DFT results

According to GGA-PBEsol, the ordered Ge0.5Si0.5O2 (0 1 0) surface (space group Cmmm, orthorhombic) (6.1 Å film) has an electron affinity of 5.44 eV.